bare W(110), reaction HfCp(NMe2)3 → Hf(C5H5)(NMe2)2* + NMe2* (HfCp(NMe2)3 = (cyclopentadienyl)tris(dimethylamido)hafnium) at a full inhibitor layer of iodoethane (bound by EtI → C2H4* + I* + ½ H2; 2.7 per nm²), 1.48 nm² cell; optB88-vdW//r²SCAN+rVV10 (remark: not checked against measurements; the inhibitors move aside, over an unknown barrier); saddle-point energy relative to the isolated reactants: 1.26 eV; E_a from the adsorbed state: 2.17 eV; E_TS(inhibited) − E_TS(uninhibited), each at its best site: 3.49 eV; energy change of reaction from isolated reactants to adsorbed products: -0.47 eV